First-principles data

GAM predicts that the (0001) facet of trigonal Pd6La2B in P-3m1, No. 164 (21.2 Å thick film) has a DOS within ~0.2 eV of E_F of 0.422 states/eV per atom. LDA gives the (100) surface of Y2IrNiAl in Imm2 (8.3 Å film) a calculated energy band gap of 0.0 eV. rVV10 gives monoclinic TaHfS2Se2 in C2/m, No. 12 an atomic volume of 23 Å³ per atom. HSE06 gives the (110) facet of cubic CuTeSe in P2_13, No. 198 (8.9 Å thick film) a workfunction of 5.3 eV.